First-principles data

GGA-PBEsol predicts that S_O (site 1 of 2) in PuNa₅O₆ (C2/m) (1 in 18) has a substitution energy E_sub of 2.73 eV.
rVV10 predicts that Sb_Se (site 2 of 3) in Hg₆SSe₅ (C2) (1 in 15) (remark: doubtful) has a substitution energy E_sub of 1.03 eV.
r²SCAN+SOC gives Ru substituting for Mo in MoB (C2/c) (1 in 14) a substitution energy E_sub of 0.90 eV.
r²SCAN+SOC gives In_Ag in CdAg₂Ca₅ (Fmmm) (1 in 8) (remark: doubtful: it includes the strain energy of another functional's geometry) a substitution energy E_sub of -0.40 eV.
LDA gives Se_Te (site 2 of 2) in Sn₂AsTe (P-3m1) (1 in 9) (remark: doubtful: it includes the strain energy of another functional's geometry) a substitution energy E_sub of -0.23 eV.
optB88-vdW predicts that Bi_Te in ordered ZnSe₀.₇₅Te₀.₂₅ (Amm2) (1 in 4) (remark: doubtful: it includes the strain energy of another functional's geometry) has a substitution energy E_sub of 2.01 eV.
r²SCAN gives Sn_In in InZnLa (P6₃mc) (1 in 8) a substitution energy E_sub of -0.25 eV.
r²SCAN predicts that Ga_In in InCu₃Sr₂Ge₄ (P-4m2) (1 in 4) has a substitution energy E_sub of -0.15 eV.
r²SCAN predicts that In substituting for Zn in LaPdCuZn (R3m) (1 in 8) has a substitution energy E_sub of -0.04 eV.
vdW-DF-C09 gives Se_Ti in TiBaO₃ (Amm2) (1 in 6) (remark: doubtful: it includes the strain energy of another functional's geometry) a substitution energy E_sub of 8.84 eV.
r²SCAN gives Y_Sc in Ni₄PdSc (F-43m) (1 in 4) a substitution energy E_sub of 0.38 eV.
r²SCAN predicts that Co_Mn in MnRbI₃ (P6₃/mmc) (1 in 6) has a substitution energy E_sub of 2.14 eV.
PET-OMat-S (machine-learned potential) predicts that Pt_Ni in Ni₃NbSe₄ (P-43m) (1 in 12) has a substitution energy E_sub of 0.15 eV.
r²SCAN predicts that As_P (site 5 of 8) in ordered In₀.₈₇₅Ga₀.₁₂₅P (Cm) (1 in 16) has a substitution energy E_sub of 0.00 eV.
SevenNet-l3i5 (machine-learned potential) predicts that Zn_Ge (next to 1 Ge, 2 Ir and 1 Rh) in RhIrCa₂Ge₄ (Amm2) (1 in 16) has a substitution energy E_sub of 0.31 eV.
HSE predicts that Hf_V in L12 Ir₃V (1 in 8) has a substitution energy E_sub of -1.26 eV.
PET-OMat-S (machine-learned potential) gives Fe_Mo in MoV₇ (R-3m) (1 in 4) a substitution energy E_sub of -0.39 eV.
r²SCAN+SOC predicts that Pb_Al (4-fold site) in Al₆AgCa (P4/mmm) (1 in 24) (remark: doubtful: it includes the strain energy of another functional's geometry) has a substitution energy E_sub of 0.98 eV.
LDA predicts that La_Y in AlYGe (I4/mmm) (1 in 10) (remark: doubtful: it includes the strain energy of another functional's geometry) has a substitution energy E_sub of 0.35 eV.
r²SCAN predicts that Mg_Cu in T′-CuLa₂O₄ (I4/mmm) (1 in 5) has a substitution energy E_sub of -3.42 eV.
rev-vdW-DF2 predicts that Pd substituting for Al in Ti5Al2C3 (R-3m) (1 in 8) (remark: doubtful: it includes the strain energy of another functional's geometry) has a substitution energy E_sub of 0.40 eV.
r²SCAN+SOC predicts that Pt_Pd (next to 3 Ga, 4 Pd, 3 Sc and 1 Zr) in Ga₂Pd₄ZrSc (P-6m2) (1 in 16) (remark: doubtful: it includes the strain energy of another functional's geometry) has a substitution energy E_sub of -0.57 eV.
rev-vdW-DF2 gives P_Bi in BiPd₂Sr (R-3m) (1 in 8) (remark: doubtful: it includes the strain energy of another functional's geometry) a substitution energy E_sub of -0.08 eV.
LDA predicts that N_O (next to 3 Cd and 1 Zn) in ordered Cd₀.₅Zn₀.₅O (R3m) (1 in 16) (remark: doubtful: it includes the strain energy of another functional's geometry) has a substitution energy E_sub of 4.26 eV.